Task: estimate the PBEsol+DMFT result for NbWCo10 (space group P312) (at 3 GPa).
Answer: largest lasting moment of a d shell in the paramagnet 0.472 μB, largest instantaneous moment of a d shell 1.733 μB and mass enhancement of the quasiparticles 1.675

Task: estimate the PBEsol+DMFT result for Hf2ZrVN4 (space group Pmmm) (at 6 GPa).
Answer: largest lasting moment of a d shell in the paramagnet 2.096 μB and largest instantaneous moment of a d shell 2.501 μB

Task: estimate the PBEsol+DMFT result for CoFe (space group Pnma) (constrained to the CoRh lattice).
Answer: largest lasting moment of a d shell in the paramagnet 2.344 μB and largest instantaneous moment of a d shell 2.664 μB

Q: What does PBEsol+DMFT give for CoHfIrSc (space group F4̄3m) ((110) biaxial strain, ε = +2%)?
A: The largest lasting moment of a d shell in the paramagnet is 0.639 μB, the largest instantaneous moment of a d shell is 1.512 μB and the mass enhancement of the quasiparticles is 1.901.

Q: What does PBEsol+DMFT give for S₃V₂ (space group R3̄c)?
A: The largest lasting moment of a d shell in the paramagnet is 0.918 μB, the largest instantaneous moment of a d shell is 2.024 μB and the mass enhancement of the quasiparticles is 2.276.

Task: estimate the PBEsol+DMFT result for NiSb₂W (space group P6₃/mmc).
Answer: largest lasting moment of a d shell in the paramagnet 0.039 μB, largest instantaneous moment of a d shell 0.947 μB and mass enhancement of the quasiparticles 1.083

Q: What does PBEsol+DMFT give for Fe₄MnV (space group F4̄3m)?
A: The largest lasting moment of a d shell in the paramagnet is 3.584 μB and the largest instantaneous moment of a d shell is 3.743 μB.

Q: What does PBEsol+DMFT give for Cu₂GaMn (space group P4/mmm) (remark: not the ground state)?
A: The largest lasting moment of a d shell in the paramagnet is 3.173 μB and the largest instantaneous moment of a d shell is 3.386 μB.

Q: What does PBEsol+DMFT give for AgCoCuTi (space group Pmmm)?
A: The largest lasting moment of a d shell in the paramagnet is 0.255 μB, the largest instantaneous moment of a d shell is 1.664 μB and the mass enhancement of the quasiparticles is 1.281.

Task: estimate the PBEsol+DMFT result for cubic GaMn₃ (space group Fm3̄m).
Answer: largest lasting moment of a d shell in the paramagnet 2.232 μB and largest instantaneous moment of a d shell 2.769 μB

Task: estimate the PBEsol+DMFT result for Fe6CoSi (space group P4/mmm) (+1% biaxial strain in the (110) plane).
Answer: largest lasting moment of a d shell in the paramagnet 2.111 μB and largest instantaneous moment of a d shell 2.464 μB

Q: What does PBEsol+DMFT give for Cl₆In₂RbTi (space group R3) (biaxially strained by +1.5% in the (0001) plane, cell otherwise fixed)?
A: The largest lasting moment of a d shell in the paramagnet is 0.992 μB and the largest instantaneous moment of a d shell is 1.385 μB.